When the etch step (*O)3TiF + HF(g) + H2O(g) → (*O)2TiF2···*OH + H2O(g) (HF adding across the Ti-O back bond, with H2O as the proton's relay; Ti in place of the reacting Si atom) on hydroxylated α-cristobalite SiO2(101) (4.9 OH/nm², single silanols) (1.63 nm² cell) is calculated with transition-state theory on rev-vdW-DF2//r2SCAN+rVV10 (remark: r2SCAN+rVV10 missed its lab check on barriers; a lower adsorbed state, with the proton already passed, may exist; the products lie above the transition state), the log10 of the rate constant in s⁻¹ for passage from the adsorbed state through the TS at 25 °C is 9.3, the log10 of the rate constant in s⁻¹ for passage from the adsorbed state through the TS at 250 °C is 10.7 and the log10 of the rate constant in s⁻¹ for passage from the adsorbed state through the TS at 600 °C is 11.4.